Calculated properties

formula	space group	expt.	functional	formation enthalpy [eV per atom]
ruthenium silicide (RuSi)	Pm-3m	RuSi (phase not stated): formation enthalpy = -84.5 kJ/mol (298 K)	optB86b-vdW on r2SCAN geometries	-0.59